Within PBEsol ΔSCF on r2SCAN+rVV10 geometries, a surface Hf atom (bonded to 4 O, and to O of the adsorbate; 0.8 Å below the adsorbate-free surface's top heavy atom) beside intact adsorbed MoO2Cl2 on clean (001) face of HfO$_2$ in the monoclinic phase (surface coverage 0.95 nm⁻²) (remark: its lab check passed, but had no case like this; the surface is metastable, as it has a lower form; partly dissociated, with a bond stretched by over 18%; at best metastable, as a reacted form is lower; a bond of the surface opens; less sure for a transition metal in a compound) is found to have a Hf 4f7/2 chemical shift referenced to the substrate's own Hf 4f7/2 line of -0.10 eV.
Within HSE06 ΔSCF on r2SCAN+rVV10 geometries, a Hf atom (in C6H15HfO3; bonded to 3 O, and to 2 O of the surface) of the adsorbed product of the step O-Hf(OiPr)3* + H2O → O-Hf(OH)(OiPr)2* + iPrOH (earlier: Hf(OiPr)4 monomer binds at O-H and loses OiPr as iPrOH) on α-cristobalite SiO$_2$(101) with 4.9 Q³ silanols/nm² (surface coverage 0.61 nm⁻²) (remark: not checked against measurements; the product may have lower forms; less sure for a transition metal in a compound) is found to have a core-level Hf 4f7/2 binding-energy shift (relative to Hf bonded to 4 O in gaseous Hf(OiPr)4) of 1.04 eV.